DD-PBE0 on HSE06 geometries predicts that La on Zr's site next to Y on Zr's site in ZrSiO4 (I41/amd) (charge 0, spin 1, about C1 symmetry) (remark: the defect's images may have set the spin's place) has a net spin on all the La atoms of 0.01 electrons, a net spin on all the O atoms of 2.05 electrons, a net spin on all the Si atoms of -0.03 electrons, a net spin on all the Y atoms of 0.00 electrons and a net spin on all the Zr atoms of -0.03 electrons.

DD-PBE0 on HSE06 geometries gives vanadium replacing La in A-lanthanum sesquioxide (charge +1, spin 1/2, about Cs symmetry) a net spin on all the La atoms of 0.01 electrons, a net spin on all the O atoms of 0.05 electrons and a net spin on all the V atoms of 0.94 electrons.